compound & case & method & remark & result \\
\hline
amorphous HfO2 with 6.7 × 10¹⁴ F atoms/cm² & reaction [C6H7N]* + HfCl4 → [C6H7N]·HfCl4 at a full inhibitor layer of aniline (bound by aniline → aniline*; 3.3 per nm²), less one molecule per cell,, 1.19 nm² cell, gas at 10 Pa & transition-state theory on ωB97M-V//r²SCAN+rVV10 & not checked against measurements; one patch of a glass that a learned potential made; the slab has a lower form; with estimated vibrations & log10 of the rate constant of the reaction from the adsorbed state in s⁻¹ (250 °C) -0.2 \\
TiN(111), with a full layer of O in the places of the next N, and H on one O in three, carrying the product of Ru(chd)(CO)3 → Ru(chd)(CO)2* + CO & reaction Ru(chd)(CO)2* + H2 → Ru(chd)(CO)(H2)* + CO, 0.93 nm² cell & rev-vdW-DF2//r²SCAN+rVV10 & not checked against measurements; the ligand could probably leave far faster unaided; the saddle may be that of another motion & activation barrier (from the adsorbed state) 1.69 eV; transition-state energy (relative to the separated reactants) 1.57 eV; largest barrier from a minimum on the path itself 1.73 eV \\
bare Ru(0001) & reaction Hf(NEtMe)4 → C12H31HfN4* + H* (by C-H scission; Hf(NEtMe)4 = tetrakis(ethylmethylamido)hafnium) at a full inhibitor layer of pyridine (bound by pyridine → pyridine*; 2.5 per nm²), 1.57 nm² cell, gas at 10 Pa & transition-state theory on r²SCAN+rVV10 & not checked against measurements; the inhibitors move aside, over an unknown barrier; with estimated vibrations & Arrhenius activation energy of the reaction from the adsorbed state (250 °C) 0.89 eV; log10 of the rate constant of the reaction from the adsorbed state in s⁻¹ (250 °C) 1.2 \\
bare copper(111) & HfCl4 adsorbed on a full inhibitor layer of CF3C2H4SH (bound by CF3C2H4SH → C3H4SF3* + ½ H2; 6.1 per nm²), 1.48 nm² cell, gas at 10 Pa & transition-state theory on optB88-vdW//r²SCAN+rVV10 & not checked against measurements; with estimated vibrations & log10 of the equilibrium fractional coverage by the intact molecule, ignoring reactions (250 °C) -8.8 \\
bare W(110) & reaction Hf(NMe2)4 → Hf(NMe2)3* + NMe2* (Hf(NMe2)4 = tetrakis(dimethylamido)hafnium) at a full inhibitor layer of dichlorodimethylsilane (bound by SiMe2Cl2 → SiC2H6* + 2 Cl*; 2.0 per nm²), 1.48 nm² cell, gas at 10 Pa & transition-state theory on rev-vdW-DF2//r²SCAN+rVV10 & not checked against measurements; the inhibitors move aside, over an unknown barrier; with estimated vibrations & log10 of the rate constant of the reaction from the adsorbed state in s⁻¹ (250 °C) 0.6 \\
amorphous SiO2 with 4.1×10¹⁴ OH/cm² & dicarbonyl(methylcyclopentadienyl)(nitrosyl)molybdenum adsorbed on a full inhibitor layer of (dimethylamino)trimethylsilane (bound by SiMe3(NMe2) + H* → SiC3H9* + C2H7N; 2.8 per nm²), less one molecule per cell,, 1.45 nm² cell, gas at 10 Pa & transition-state theory on optB88-vdW//r²SCAN+rVV10 & not checked against measurements; one patch of a glass that a learned potential made; the slab has a lower form; with estimated vibrations & log10 of the equilibrium fractional coverage by the intact molecule, ignoring reactions (250 °C) -5.6 \\